Computed values

According to PBEsol+D3(BJ), Ga$_{5}$N$_{2}$Sb$_{2}$As (C2, no. 5) (remark: doubtful: it includes the strain energy of another functional's geometry) has a mixing enthalpy with respect to C2 Ga$_{5}$N$_{2}$As$_{3}$ and C2 Ga$_{5}$N$_{2}$Sb$_{3}$ of 14.46 meV per atom.